DFT results

Formula & Space group & Case & Theory & Remark & Result \\
\hline
tetragonal Cu$_{2}$CoSc$_{3}$ & P4/mmm & substitutional Ti on the Sc site (Ti$_\text{Sc}$) (14-fold site), 1 of 12 replaced & DFT-PBEsol & doubtful & net spin moment of the cell 0.494 μB; largest spin moment on one atom 0.226 μB \\
trigonal WAlLaO$_{6}$ & P312 & substitutional Ce on the La site (Ce$_\text{La}$), 1 of 6 replaced & DFT-PBEsol & - & lattice constant a 5.057 Å; lattice constant c 5.130 Å; mean distance from the doped site to its 6 nearest neighbours 2.395 Å; change in volume per atom -0.410 % \\
tetragonal GaRu$_{2}$Hf$_{3}$ & P4/mmm & - & DFT-PBEsol & - & volume 17.0 Å³/atom \\
rhombohedral Rh$_{3}$Zr$_{2}$Si & R$\bar{3}$m & - & r²SCAN+SOC & - & density of states within about 0.4 eV of the Fermi level 0.630 states/eV per atom \\